| crystal | symmetry | method | result |
|---|---|---|---|
| TiWN2 | P4/mmm, No. 123 | r2SCAN | width of the hyperbolic range of photon energy 0.00 eV; chroma C* 7; lightness L* 95.1; redness a* -1; yellowness b* 6; least plasma energy over polarisations 8.32 eV |
| Ru2Si | Pnma, No. 62 | r2SCAN | width of the hyperbolic range of photon energy 0.00 eV; chroma C* 0.0; lightness L* 82; redness a* 0.00; yellowness b* 0.0; least plasma energy over polarisations 2.94 eV |
| Pt4Si | P4/nmm | r2SCAN | width of the hyperbolic range of photon energy 0.00 eV; chroma C* 5; lightness L* 80; redness a* 2; yellowness b* 5; least plasma energy over polarisations 4.38 eV |
| BaCu9Ge4 | I4/mcm, No. 140 | r2SCAN | width of the hyperbolic range of photon energy 0.00 eV; chroma C* 9; lightness L* 84; redness a* -3; yellowness b* 8; least plasma energy over polarisations 3.04 eV |
| NiUSe3 | Pnma, No. 62 | r2SCAN | width of the hyperbolic range of photon energy 0.00 eV; chroma C* 8; lightness L* 67.2; redness a* 0.00; yellowness b* 8; share of sunlight that a flat surface absorbs 60 % |
| Sc2In2Se | R-3m, No. 166 | r2SCAN | width of the hyperbolic range of photon energy 0.00 eV; chroma C* 8; lightness L* 76; redness a* 4; yellowness b* 7; least plasma energy over polarisations 3.59 eV |
| Sc3IrZn2 | Cmmm, No. 65 | r2SCAN | width of the hyperbolic range of photon energy 0.00 eV; chroma C* 5; lightness L* 74; redness a* 3; yellowness b* 3; least plasma energy over polarisations 3.36 eV |
| ε-Fe2N-type V2C | - | r2SCAN | width of the hyperbolic range of photon energy 0.00 eV; chroma C* 3; lightness L* 80; redness a* 1; yellowness b* 3; least plasma energy over polarisations 2.66 eV |